F6InTl (Pmn21) / DD-r2SCANH with spin-orbit coupling / minimum direct energy gap less the fundamental gap with the dielectric-dependent hybrid DD-r²SCANH: 0.00 eV
InSbSe (Pm) / DD-r2SCANH with spin-orbit coupling / minimum direct energy gap less the fundamental gap with the dielectric-dependent hybrid DD-r²SCANH: 0.31 eV
AsI3Zn3 (Pmm2) / DD-r2SCANH with spin-orbit coupling / minimum direct energy gap less the fundamental gap with the dielectric-dependent hybrid DD-r²SCANH: 0.00 eV
Cu3KO2 (P-3m1) / DD-r2SCANH with spin-orbit coupling / minimum direct energy gap less the fundamental gap with the dielectric-dependent hybrid DD-r²SCANH: 0.13 eV
InO6SnTa (P321) / DD-r2SCANH with spin-orbit coupling / minimum direct energy gap less the fundamental gap with the dielectric-dependent hybrid DD-r²SCANH: 0.04 eV
BCoO3 (R-3c) / DD-r2SCANH / minimum direct energy gap less the fundamental gap with the dielectric-dependent hybrid DD-r²SCANH: 0.06 eV
delafossite CuInO2 (R-3m) / DD-r2SCANH with spin-orbit coupling / minimum direct energy gap less the fundamental gap with the dielectric-dependent hybrid DD-r²SCANH: 0.93 eV
LiNdO2 (P21/c) / DD-r2SCANH (remark: 4f levels left out) / minimum direct energy gap less the fundamental gap with the dielectric-dependent hybrid DD-r²SCANH: 0.33 eV
LaN11Si6Y2 (P4bm) / DD-r2SCANH with spin-orbit coupling / minimum direct energy gap less the fundamental gap with the dielectric-dependent hybrid DD-r²SCANH: 0.00 eV
InLiN4Si2 (I-4) / DD-r2SCANH with spin-orbit coupling / minimum direct energy gap less the fundamental gap with the dielectric-dependent hybrid DD-r²SCANH: 0.38 eV
PtZrO4 (Cmmm) / DD-r2SCANH with spin-orbit coupling / minimum direct energy gap less the fundamental gap with the dielectric-dependent hybrid DD-r²SCANH: 0.01 eV
α-SrCN2 (Pnma) / DD-r2SCANH with spin-orbit coupling / minimum direct energy gap less the fundamental gap with the dielectric-dependent hybrid DD-r²SCANH: 0.68 eV
Be3Se4Zn (P63mc) / DD-r2SCANH with spin-orbit coupling / minimum direct energy gap less the fundamental gap with the dielectric-dependent hybrid DD-r²SCANH: 0.00 eV
MgO10Pd2Zn7 (P-4m2) / DD-r2SCANH with spin-orbit coupling / minimum direct energy gap less the fundamental gap with the dielectric-dependent hybrid DD-r²SCANH: 0.61 eV
ordered In0.75Ga0.25S (R3m) / DD-r2SCANH with spin-orbit coupling / minimum direct energy gap less the fundamental gap with the dielectric-dependent hybrid DD-r²SCANH: 0.00 eV
Bi2O7Ti2 (Fd-3m) / DD-r2SCANH with spin-orbit coupling / minimum direct energy gap less the fundamental gap with the dielectric-dependent hybrid DD-r²SCANH: 0.00 eV